Simulation summary

r²SCAN predicts that a (116) slab of HfMn2Ga5 intermetallic (I4/mmm) has a work function Φ of 4.2 eV.